HSE06+BSE run on CaPb2WO6 (C2/m) finished: E_b^exc of the direct-exciton ground state = 0.447 eV, first bright exciton energy E_X = 3.113 eV, BSE refractive index at 589 nm = 2.607
DFT-HSE06 run on InGa4P3As2 (R3m), +1% uniaxial strain along [11-20] finished: average volume per atom = 23 Å³/atom
DFT-r2SCAN run on trigonal Ga₂CoRh₃ (P3̄m1, no. 164) finished: average volume per atom = 13 Å³/atom
DFT-PBEsol run on hexagonal Al₂Cu₂ZrY (P6̄m2, no. 187) finished: formation energy per atom = -0.4 eV atom⁻¹
DFT-PBEsol run on Zn2Si2AsP3 (C2) finished: average volume per atom = 19 Å³/atom
PET-OMat-S (machine-learned potential) run on rhombohedral TiMnF₆ (R3̄, no. 148) (remark: without LO-TO splitting) finished: highest phonon wavenumber at q = 0 (without LO–TO splitting) = 617 1/cm
PET-OMAD-S (machine-learned potential) run on rhombohedral AlGaB₂N₄ (R3m, no. 160) finished: average volume per atom = 8 Å³/atom
DFT-HSE06 run on triclinic VNbCuO₆ (P1, no. 1) (remark: doubtful) finished: harmonic average of the effective mass of holes over crystal directions = 2.724 mₑ